Simulation summary

We ran ωB97M-V//ωB97X-D3(BJ) on the gas-phase dissociative electron attachment e⁻ + SbH2(NEt2) → SbH2 + NEt2⁻ (remark: not checked against measurements) and found that its minimum energy thermochemically required for the reaction at 0 K is 1.30 eV.
We ran HISS on Ta_i in beta-N4Si3 (net spin 1 μB at charge 0 and 0 μB at charge -1, in a metastable form at charge -1) (remark: one charge is never the lowest (negative U); such barriers missed their lab check, and real ones can be far lower) and found that its classical thermal barrier for electron capture from the 1D configuration-coordinate model, starting charge state 0 is 0.01 eV and its Marcus barrier for electron capture in charge state 0 is 0.01 eV.
When the recoil ejection of Al from the surface of clean AlN(10-10) (kick 50° from the outward normal at a random open azimuth to the Al atom, which has 3 Al-N bonds to the surface and lies 0.21 Å below the highest atom, 0.93 nm² cell at 0 K, one trajectory after a recoil of 22.91 eV) is calculated with r2SCAN molecular dynamics, the maximum force opposing ejection of the Al atom is 3.07 eV/Å, the displacement of Al along the outward surface normal at the maximum restoring force is 1.68 Å, the θ_exit (from the surface normal, as the Al comes clear) is 73 °, the surface-parallel component of the Al kinetic energy at escape is 7.17 eV, the lattice kinetic energy as the departing Al atom clears the slab is 1.99 eV and the largest slab-atom displacement at the moment the ejected Al comes clear is 1.08 Å.
We ran r2SCAN-D4//ωB97X-D3(BJ) on the gas-phase dissociative ionization e⁻ + CoCp(NMe3) → Co(NMe3)⁺ + Cp + 2 e⁻ (remark: not checked against measurements; an electronic state is unsure) and found that its minimum energy thermochemically required for the reaction at 0 K is 9.41 eV.
We ran r2SCAN+rVV10 with PBEsol's Born charges and ε∞ on (Li, F)-codoped rock-salt MgO (1 Li replacing Mg, 1 F replacing O, 16 formula units) (lowest arrangement found, stress-free, space group I4mm, pseudocubic axes a ≤ b ≤ c, single domain at 0 K and fixed strain) (remark: this method missed its lab check; r2SCAN+rVV10 misses the rise in permittivity seen in real (Be,Mg)O films) and found that its mean static relative permittivity is 9.56, its static relative permittivity along the a axis is 9.21, its zero-frequency dielectric constant for E ∥ b is 9.74 and its static permittivity εc is 9.74.
We ran PBEsol on HSE06 geometries on N_O-Sb_Sn in rutile O2Sn in P42/mnm (charge +1, spin 1/2, about Cs symmetry, nucleus: O with 3 Sn at 2.06 to 2.08 Å, 2.94 Å from the atom with the most spin, mean of 2 alike) and found that its isotropic ¹⁷O HFCC is -0.38 MHz, its anisotropic part b of the ¹⁷O hyperfine interaction (A∥ = a_iso + 2b) is -3.58 MHz, its quadrupolar coupling constant χ of oxygen-17 is 6.32 MHz and its net unpaired spin inside the atomic Voronoi polyhedron is 0.020 electrons.
We ran RPBE on r2SCAN geometries on vanadium incorporated on the silicon sublattice in Mo3Si in Pm-3n (remark: not checked against measurements) and found that its heat of solution of vanadium (references: bulk V and bulk Si) is 1.39 eV.
When Mn_Ga-Sc_Ga in GaN (charge +2, spin 1, about Cs symmetry, nucleus: Ga with 4 N at 1.92 to 2.04 Å, 3.21 Å from the atom with the most spin, mean of 2 alike) is calculated with DD-PBE0 on HSE06 geometries (remark: the isotropic part lacks core polarization), the ⁶⁹Ga isotropic hyperfine coupling is 23.8 MHz and the ⁶⁹Ga anisotropic hyperfine parameter b (A∥ = a + 2b) is 1.93 MHz.
When vacancy-mediated iron diffusion in W in Pm-3n (on W's site, paired with a vacancy of W) is calculated with optB86b-vdW on r2SCAN geometries (remark: the same calculation in r2SCAN missed its lab check on differences between solutes), the activation energy of diffusion with equilibrium vacancies is 6.33 eV and the Q at fixed vacancy concentration is 2.72 eV.
We ran RPBE on a 2-atom In cluster on bare RuAl(110) (lowest form found, unreacted with the surface) (remark: the same calculation in r2SCAN+rVV10 missed its lab check) and found that its energy gain per atom on clustering of isolated adatoms (positive if clustering is favorable) is 0.00 eV, its single-atom removal energy, referenced to an isolated adatom on the surface is 0.01 eV and its cohesive energy per atom of the adsorbed cluster, including its bonding to the surface, vs. free atoms (positive = bound) is 2.71 eV.
When the dehydrogenation of the ethyl ligand, Ru(C2H5)Cp(CO)2* → Ru(C2H4)Cp(CO)2* + H*, on Ru(10-15) bearing 8.9 CO per nm² (1.69 nm² cell) is calculated with RPBE//rev-vdW-DF2 (remark: the reactant is unbound in this method, so this means little), the reaction barrier measured from the adsorbed reactant is 1.39 eV.
When Ge_C-Mg_C in diamond (C) (charge -1, spin 1/2, about Cs symmetry, nucleus: C with 3 C at 1.45 to 1.53 Å and 1 Mg at 1.84 Å, 2.25 Å from the atom with the most spin) is calculated with PBEsol on HSE06 geometries, the isotropic HFCC for ¹³C is 98.3 MHz, the ¹³C anisotropic hyperfine parameter b (A∥ = a + 2b) is 34.9 MHz and the net unpaired spin inside the atomic Voronoi polyhedron is 0.283 electrons.